DFT results

r2SCAN+rVV10 gives an Al substitutional on Ta in fergusonite LuTaO4 [C2/c] (1 in 4) a total spin moment m_s of the cell of 2 Bohr magnetons and a largest atomic spin magnetic moment of 0.654 Bohr magnetons.
GAM gives a Sb substitutional on Hg in wurtzite-stannite Cu2HgSiS4 (1 in 4) a total spin moment m_s of the cell of 1 Bohr magnetons and a largest atomic spin magnetic moment of 0.276 Bohr magnetons.
r2SCAN+D3(BJ) gives a neutral In vacancy (site 2 of 7) in In7NAs6 [R3m] (42-atom cell) (remark: doubtful: the moment doesn't fit the electron count, so bands are partly filled on this k-mesh) a total spin moment m_s of the cell of 2.75 Bohr magnetons and a largest atomic spin magnetic moment of 0.709 Bohr magnetons.
r²SCAN gives a Cl substitutional on N in γ′-Co4N (1 in 8) (remark: doubtful) a total spin moment m_s of the cell of 54.84 Bohr magnetons.
GGA-PBEsol gives a Sb substitutional on Bi in MnBiNbO5 [P1] (1 in 4) a total spin moment m_s of the cell of 0.000 Bohr magnetons and a largest atomic spin magnetic moment of 4.115 Bohr magnetons.
r2SCAN+rVV10 gives Se substituting for Br (next to 1 Fe) in Cs3FeBr5 [I4/mcm] (1 in 20) a total spin moment m_s of the cell of 17 Bohr magnetons and a largest atomic spin magnetic moment of 3.694 Bohr magnetons.
r²SCAN gives a Pb substitutional on In in In2Si2O7 [C2/m] (1 in 6) a total spin moment m_s of the cell of 1 Bohr magnetons and a largest atomic spin magnetic moment of 0.209 Bohr magnetons.
GGA-PBEsol predicts that Zn substituting for Cu in CaCu2O4 [I41/a] (1 in 8) has a total spin moment m_s of the cell of 0.998 Bohr magnetons and a largest atomic spin magnetic moment of 0.153 Bohr magnetons.
GGA-PBEsol predicts that a neutral Al-on-S antisite (site 3 of 3) in Al2S3 [C2/m] (60-atom cell) has a total spin moment m_s of the cell of 1 Bohr magnetons and a largest atomic spin magnetic moment of 0.146 Bohr magnetons.
GGA-PBEsol gives Bi substituting for Sn in Rb2Sn2O3 [R-3m] (12.5% Bi) (remark: doubtful) a total spin moment m_s of the cell of 0.406 Bohr magnetons and a largest atomic spin magnetic moment of 0.075 Bohr magnetons.
vdW-DF-cx predicts that a neutral H vacancy in PH4Br [P4/nmm] (48-atom cell) has a total spin moment m_s of the cell of 0.999 Bohr magnetons and a largest atomic spin magnetic moment of 0.280 Bohr magnetons.
r2SCAN+rVV10 predicts that Fe substituting for Pb (site 2 of 2) in Pb3O4 [Pbam] (1 in 12) (remark: doubtful: it relaxed to a cell whose proportions differ from the given one's by over 8%) has a total spin moment m_s of the cell of 4 Bohr magnetons and a largest atomic spin magnetic moment of 3.411 Bohr magnetons.
rVV10 gives a Fe substitutional on Mn in Mn2SCl2 [C2/m] (1 in 12) a total spin moment m_s of the cell of 1 Bohr magnetons and a largest atomic spin magnetic moment of 4.313 Bohr magnetons.
mTASK predicts that a Zn substitutional on Cu in AgCuF6 [R-3] (1 in 4) has a total spin moment m_s of the cell of 1 Bohr magnetons and a largest atomic spin magnetic moment of 0.995 Bohr magnetons.
TASK predicts that a Sn substitutional on As (site 1 of 2) in ordered In0.5Al0.5P0.25As0.75 [Amm2] (1 in 12) has a total spin moment m_s of the cell of 0.926 Bohr magnetons and a largest atomic spin magnetic moment of 0.219 Bohr magnetons.
DFT-LDA predicts that a Na substitutional on In in zinc-blende InN (1 in 16) has a total spin moment m_s of the cell of 0.000 Bohr magnetons and a largest atomic spin magnetic moment of 0.000 Bohr magnetons.
r²SCAN gives a Cr substitutional on Si in Zn2SiO4 [I-42d] (1 in 4) a total spin moment m_s of the cell of 2 Bohr magnetons and a largest atomic spin magnetic moment of 1.615 Bohr magnetons.
DFT-LDA gives a neutral Ge vacancy in WGeAs [C2/m] (36-atom cell) a total spin moment m_s of the cell of 0.011 Bohr magnetons and a largest atomic spin magnetic moment of 0.003 Bohr magnetons.
PBEsol+SOC predicts that Ta substituting for Se (site 1 of 2) in γ-GaSe [R3m] (7.14% Ta) has a total spin moment m_s of the cell of 0.986 Bohr magnetons, a largest atomic spin magnetic moment of 0.631 Bohr magnetons and a largest magnitude of the atomic orbital moment μ_L of 0.617 Bohr magnetons.
r2SCAN+rVV10 predicts that a Te substitutional on Br (2-fold site) in Rb2NaScBr6 [I4/m] (1 in 30) has a total spin moment m_s of the cell of 1 Bohr magnetons and a largest atomic spin magnetic moment of 0.522 Bohr magnetons.
HISS gives a neutral S-on-Mo antisite defect (site 1 of 3) in Mo3VS5Se3 [P3m1] (36-atom cell) a total spin moment m_s of the cell of 3.408 Bohr magnetons and a largest atomic spin magnetic moment of 1.214 Bohr magnetons.
rVV10 predicts that a Mn substitutional on Ge in α-GeSe [Pnma] (1 in 16) has a total spin moment m_s of the cell of 5 Bohr magnetons and a largest atomic spin magnetic moment of 4.219 Bohr magnetons.
r²SCAN gives a neutral O vacancy in a sheet of VOF3 (40-atom cell) a total spin moment m_s of the cell of 2 Bohr magnetons.
rVV10 predicts that neutral H at an interstitial site in BeSe [P4/nmm] (64-atom cell) has a total spin moment m_s of the cell of 1 Bohr magnetons and a largest atomic spin magnetic moment of 0.606 Bohr magnetons.